First-principles data

Task: estimate the DFT (r2SCAN) result for a N substitutional on As in InAl3As4 (#215) (ordered alloy).
Answer: QTAIM charge of the N atom with the defect in the 0 charge state -2.26 e and QTAIM charge of the N atom with the defect in the -2 charge state -2.37 e

Q: What does hybrid DFT (HSE06) give for a W substitutional on Hf complexed with a vacant Zr site in HfZrO4 (#7) (polar orthorhombic phase, Hf and Zr in alternate (001) planes, charge -3, spin 1/2, about C1 symmetry, nucleus: Zr with 7 O at 2.03 to 2.26 Å, 3.75 Å from the atom with the most spin)?
A: The spin density integrated over the atom's Voronoi cell is 0.008 electrons, the s-projected spin magnetization within the atom's PAW sphere is 0.002 electrons and the atomic d spin population ρd (PAW sphere) is 0.006 electrons.

Task: estimate the RPBE//rev-vdW-DF2 result for the reaction TaHCp2(NH)* → TaCp2(NH)* + H* on N-terminated ε-TaN(10-11) (remark: this method puts whole depositions too far uphill).
Answer: ΔE of reaction with adsorbates at infinite separation -0.54 eV

Task: estimate the HISS result for a Ga DB (N_3 back-bonds) with added O, Si3N4 on polar Al0.25Ga0.75N, near-interface (site in Al0.25Ga0.75N, distance to interface 1 = 0.6 Å, Al0.25Ga0.75N(0001) metal face next to Si3N4) (remark: one site in one model; the site was built around H, so may be tight; a lower structure may be missing; the passivant also bonds to other atoms; not checked against measurements).
Answer: oxygen binding energy referenced to the free atom (Fermi energy at the Al0.25Ga0.75N valence-band maximum, positive if favourable) 1.02 eV and O binding energy Eb (free-atom reference, positive if bound, EF at Al0.25Ga0.75N midgap) 5.62 eV

Task: estimate the DFT (r2SCAN) result for Ni2Al3 (#164) (D5₁₃ structure, uniaxial tension along [2-1-10], all other stress components relaxed).
Answer: deformation energy ΔE at 15% strain in tension 176.8 meV per atom

Q: What does PBE0-D3(BJ)//ωB97X-D3(BJ) give for the gas-phase oxidative addition RhCl(PF3) + PH3 → RhH(PH2)Cl(PF3) (remark: the same calculation in ωB97M-V missed its lab check on activation energies)?
A: The transition-state enthalpy relative to the separated reactants at 298 K for the triplet pathway is -37.8 kJ/mol.

Q: What does r²SCAN+rVV10 give for the etch step PF3(g) → F (on 1 Al) + PF2 (on 2 Al and 1 O) (PF3 breaking its P-F bond) on pristine (1-102) facet of α-Al2O3 (supercell cross-section 1.22 nm²) (remark: the saddle covers only a later part of the step; charges from the smooth valence density)?
A: The atoms-in-molecules charge on the reacting aluminum atom in the transition structure is 2.52 e, the atoms-in-molecules charge on the reacting oxygen atom in the transition structure is -1.61 e, the atoms-in-molecules charge on the reacting phosphorus atom in the transition structure is 2.29 e and the atoms-in-molecules charge on the reacting fluorine atom in the transition structure is -0.82 e.

Task: estimate the rev-vdW-DF2 result for *CH2CHO → *CH2CO + *H over Pt(111) (remark: this method missed its lab check).
Answer: transition-state energy relative to the adsorbed reactant 0.32 eV

Q: What does DFT (r2SCAN) give for an O atom (bonded to 4 Zn; 3.03 Å from the defect) at an O vacancy (charge +2; the missing O was bonded to 1 In and 3 Zn; nearest metals Zn at 2.2 Å, In at 2.3 Å, Zn at 2.3 Å, Zn at 2.5 Å and Zn at 3.3 Å) in amorphous InZnO_x (In/Zn = 1/5) (remark: not checked against measurements; a learned potential made the glass; without the cell's charged background, about 0.2 eV higher per unit of positive charge; with the core hole its sign may differ)?
A: The O 1s BE shift (initial state only) vs. mean O BE of the defect-free film is 0.33 eV and the initial-state O 1s core-level shift (CLS) from the same atom's binding energy in the pristine structure is 0.30 eV.

Task: estimate the ωB97X-D3(BJ) result for MoOCl3(g) + (CH3)2NNH2(g) → MoO(CH3N(CH3)NH)Cl2(g) + HCl(g).
Answer: entropy of the doublet transition state relative to the separated reactants at 298 K and 1 bar -199.8 J/(mol K) and zero-point energy correction to the activation enthalpy from separated reactants (doublet pathway) -6.5 kJ/mol

Task: estimate the r²SCAN+rVV10 result for GaAs(110) slab, initially bare, with F surface coverage of 13.3 atoms per square nanometre (1.35 nm^2 surface supercell) (remark: a rebuilt layer, which a real surface needn't reach).
Answer: mean Bader charge before the modification, lifted surface Ga bonded to 6 F of the added atoms 0.68 e and mean Bader charge of lifted surface Ga bonded to 6 F from the added atoms, after modification 2.18 e

Task: estimate the LDA on r²SCAN+rVV10 geometries result for a (001)-oriented ferroelectric PbZr0.5Ti0.5O3 film (P4mm) sandwiched between short-circuited TiN(001) electrodes (17 cation planes thick, ending in (Zr,Ti)O2, ordered alloy, rock-salt TiN strained to fit the film, abrupt single-domain model) (remark: the same calculation in HSE06 missed its lab check; the electrode is strained by up to 5.5%; carriers spilled into the film in r2SCAN+rVV10, so barriers and fields reflect a pinned band edge, not the interface).
Answer: Φn (P pointing away from the interface) 0.18 eV, electron barrier Φe at the interface with positive bound polarization charge -0.34 eV, p-type SBH (polarization away from the interface) 2.16 eV and φBp at the interface where P points from the film into the electrode 2.68 eV

Q: What does HISS give for C_O-F complex near the a-Al2O3/a-InGaZnO4 interface (d_int = 1.2 Å (in a-InGaZnO4, from interface #1)) (remark: one site in one model; one charge is only metastable; the glass itself may hold the carrier; includes a wider rearrangement of the stack; its depth differs with its charge; the same calculation in HSE06 missed its lab check)?
A: The 0/-1 trap level above the valence band edge of amorphous InGaZnO4 is 3.70 eV.

Q: What does LAK on r²SCAN geometries give for an In atom (bonded to 5 O; 2.06 Å from the defect) at an O vacancy (charge +2; the missing O was bonded to 1 In and 2 Ga; nearest metals Ga at 2.0 Å, In at 2.1 Å, In at 2.8 Å, Ga at 3.0 Å and Ga at 3.1 Å) in amorphous InGaZnO4 cooled from the melt at 270 K/ps (remark: such values missed their lab check, which had only other elements; a learned potential made the glass)?
A: The QCC C_Q for In-115 is 246 MHz.

Q: What does r²SCAN+rVV10 give for the removal of one surface atom as CH4(g) on initially bare 4H-SiC(11-20), after adsorbing 14.9 H per nm² (1.07 nm² cell) (remark: not checked against measurements; an upper bound)?
A: The ΔE_rem (minimum over sites found, any ligands supplied by the surface) is 5.06 eV.

Q: What does rev-vdW-DF2 give for solid CuTi2(OiPr)9Cl (2 formula units per primitive cell of the P-1 molecular crystal) (remark: this method missed its lab check on differences between like compounds; this functional's sublimation energies depend on the pseudopotentials)?
A: The static-lattice sublimation energy is 171.4 kJ/mol, the approximate solid-to-gas enthalpy change at 298 K (static energy change − 2RT) is 166.4 kJ/mol, the cohesive energy of the crystal relative to unrelaxed molecules is 181.1 kJ/mol and the intramolecular energy change on going from the crystal conformation to the relaxed gas-phase conformation is -9.7 kJ/mol.

Task: estimate the ωB97M-V//ωB97X-D3(BJ) result for the gas-phase abstraction step Al(CH3CH(CH3)O)(CH3)2 + H → Al(CH3CH(CH2)O)(CH3)2 + H2.
Answer: enthalpy change from reactants to products at 298 K -2.4 kJ/mol, ΔG_rxn (100 °C, 1 bar) -8.7 kJ/mol, ΔG_rxn (200 °C, 1 bar) -10.9 kJ/mol, ΔG_rxn (300 °C, 1 bar) -13.2 kJ/mol and ΔG_rxn (400 °C, 1 bar) -15.7 kJ/mol

Q: What does TASK give for an O vacancy near the amorphous SiO2/β-Ga2O3(-201) interface (site in the amorphous SiO2 film, 3.0 Å off interface 1, CN = 2 (Si)) (remark: one site in one model; not converged with the cell's size; the same calculation in HSE06 missed its lab check)?
A: The charge transition level (CTL) +2/0 with the β-Ga2O3 VBM set to zero is 2.33 eV.

Q: What does DFT (PBEsol) give for a foreign Al atom on the (110) crystal face of W (#229) (unreconstructed vicinal (5 4 -1) surface, steps along [1-11], terrace width 11.6 Å, one Al per 8.2 Å of step length, Al substituting for a step-edge W atom) (remark: converged only to about 0.04 eV)?
A: The change in work function (Φ − Φ_clean) is -0.02 eV.

Task: estimate the G0W0@ωB97X-D3(BJ)//ωB97X-D3(BJ) result for gaseous FeCpCl (name: chloro(cyclopentadienyl)iron) (remark: not checked against measurements).
Answer: ionization energy of occupied level 7, counted from the highest, degenerate levels grouped 12.0 eV, ionization energy of occupied level 8, counted from the highest, degenerate levels grouped 12.3 eV, ionization energy of occupied level 9, counted from the highest, degenerate levels grouped 13.1 eV, ionization energy of occupied level 10, counted from the highest, degenerate levels grouped 13.2 eV, ionization energy of occupied level 11, counted from the highest, degenerate levels grouped 13.7 eV and ionization energy of occupied level 12, counted from the highest, degenerate levels grouped 13.7 eV

Task: estimate the rev-vdW-DF2 result for solid Mn(C5H5)(C3H2F2)(CO)2 (C3H2F2 has SMILES C=C=C(F)F) (2 formula units per primitive cell of the P-1 molecular crystal) (remark: this method missed its lab check on differences between like compounds; probably too high, as the crystal has no thermal expansion or disorder).
Answer: ΔS_subl (T = 298 K, P = 1 bar) 208 J/(mol K)

Q: What does HSE06 + transition-state theory with r²SCAN prefactors give for F interstitial in amorphous In-Ga-Zn-O (In:Ga:Zn = 2:3:1) (site-averaged) (remark: a learned potential made the glass; not checked against measurements; a lower hop is often missed; one hop doesn't show how mobile it is)?
A: The log10 of the F jump frequency per second via the lowest-barrier path, q = -1, at 100 °C is -2.0, the log10 of the F jump frequency per second via the lowest-barrier path, q = -1, at 250 °C is 2.3 and the log10 of the F jump frequency per second via the lowest-barrier path, q = -1, at 400 °C is 4.6.

Task: estimate the RPBE//r²SCAN+rVV10 result for the reaction O-Ti(OMe)3* + H2O → O-Ti(OH)(OMe)2* + MeOH (co-reactant's ligand exchange; following O-H* + Ti(OMe)4 → O-Ti(OMe)3* + MeOH; the grafted Ti is bonded to one O and one OH of the surface) on α-cristobalite SiO2(101) surface with 4.9 single silanol groups/nm² (slab area 1.63 nm² per cell) (remark: not checked against measurements).
Answer: energy change on reactant adsorption (adsorbed minus separated) -0.29 eV, energy of the separated products relative to the separated reactants -0.18 eV, reaction energy from separated reactants to separated products at the most favorable site found 0.07 eV, reaction energy from isolated reactants to adsorbed products (before desorption) -0.25 eV and desorption energy of the gas-phase product 0.07 eV

Q: What does hybrid DFT (HSE06) give for an O vacancy with added 2 H near the interface of monoclinic HfO2(001) on amorphous SiO2 (0.2 Å into the monoclinic HfO2 from interface 1) (remark: one site in one model; includes a wider rearrangement of the stack; not checked against measurements)?
A: The energy released on binding 2 free H atoms at constant charge +1 is 5.30 eV.

Task: estimate the r²SCAN molecular dynamics result for a recoiling As atom in AlAs (F-43m) (bonded to 4 Al, 144-atom cell at 0 K, kicked along [0.17 -1 0.01], 48° from pointing at a bonded neighbour, on a line that passes 1.6 Å from the Al atom 4.4 Å ahead, one trajectory after a recoil of 17.2 eV).
Answer: final N_vac(Al) 0.00, final N_vac(As) 1, total number of atoms left in interstitial, off-lattice or antisite positions 2, N_repl (same-species replacements) 0.00 and final PKA displacement 4.9 Å

Q: What does PBEsol ΔSCF on r²SCAN+rVV10 geometries give for a surface Ge atom (bonded to 3 Ge, and to C of the adsorbate; 0.4 Å below the adsorbate-free surface's top heavy atom) beside reacted GaEt3 (split into C4H10Ga (on Ge) and C2H5 (on Ge)) on bare Ge(100) in the p(2×2) buckled-dimer reconstruction (adsorption density 0.78 nm⁻²) (remark: its lab check passed, but had no case like this; a 3p hole stands in for the 3d one; other products may be lower)?
A: The Ge 3d5/2 core-level binding energy (CLBE, from the surface's pre-adsorption vacuum level, aligned to one measured peak) is 33.80 eV and the Ge 3d5/2 BE shift from the substrate signal is -0.03 eV.

Task: estimate the DFT (r2SCAN) result for substitutionally Ce-doped Zn2SnO4 (P4122) (12.5% of Sn sites, 1.5×10²¹ cm⁻³) (neutral dopants arranged periodically, fixed undoped r2SCAN cell, without spin-orbit interaction) (remark: not checked against measurements).
Answer: CB velocity ratio (doped/undoped, corrected for zone folding, at the EF expected for 1 e⁻ per dopant) 0.97, spectral weight retained by the unfolded CB at the energy that one electron per dopant would fill it to 81 %, relative Ce weight in conduction-band states at the one-electron-per-dopant filling level 6.2 % and percentage contribution of the replaced atom to the undoped conduction band, at the level it would fill to if each dopant gave one electron 2.7 %

Task: estimate the rev-vdW-DF2//r²SCAN+rVV10 result for the ligand transfer F* + HBr → Br* + HF, which hands Br to a top Al atom (originally bonded to 4 F and 2 O) on amorphous AlOF (1.39 nm^2 surface supercell) (remark: r2SCAN+rVV10 missed its lab check on barriers; a higher saddle may lie on the way; one site of one small amorphous model; the barrier may be largely the molecule's release from another site; the starting site has a lower form).
Answer: activation energy Ea, referenced to the adsorbed state 0.73 eV, ETS − E_separated reactants 0.27 eV, barrier for the reverse step, starting from the adsorbed products 0.01 eV and overall activation energy with desorption included, taken as the largest climb from any state to a later one 0.81 eV

Q: What does rev-vdW-DF2 give for the reaction CHC(O)CCHO* + O* → CC(O)CCHO* + OH* on the Ir(100) surface (remark: this method missed its lab check; a lower minimum lies just before the saddle)?
A: The energy barrier measured from the isolated adsorbed reactants is 0.71 eV.

Q: What does PBE0-D3(BJ)//ωB97X-D3(BJ) give for a gas-phase ligand-exchange intermediate (reactants Ti(CH3)Cl3 + Al(C2H5)3, products Ti(C2H5)(CH3)Cl2 + Al(C2H5)2Cl) (spin multiplicity 1, containing both the breaking and the forming bonds) (remark: not checked against measurements)?
A: The enthalpy change from the free reactants at 298 K is -47.9 kJ/mol.

Task: estimate the LAK on r²SCAN geometries result for a Ga atom (bonded to 4 O; to 5 O without the defect; 3.58 Å from the defect) at an O vacancy holding one H (charge +1; as H on metal; the missing O was bonded to 1 Ga and 3 Zn; nearest metals Zn at 1.7 Å, Zn at 2.0 Å, Ga at 2.1 Å, Zn at 2.9 Å and Ga at 3.4 Å) in amorphous GaZnO_x (Ga/Zn = 1/1) (remark: such values missed their lab check; a learned potential made the glass).
Answer: NQCC C_Q for Ga-71 -21.7 MHz

Q: What does ωB97M-V/SMD//B3LYP-D4 give for F⁻ cleavage of the Si-O bond in Si(CF3)(OH)2-OSiH3, a cluster model of a low-k film or silane monolayer, in aqueous solution (1 M etchant, 3 more waters treated explicitly, associative channel) (remark: this method missed its lab check)?
A: The ΔG‡(25 °C, largest rise from reactants or any earlier minimum) is 82.1 kJ/mol, the log10 of the reaction rate per bond in 1/s from the Eyring equation at 25 °C with 1 M etchant is -1.6 and the Eyring log(k2/M⁻¹ s⁻¹) per bond at 25 °C and infinite dilution is 2.6.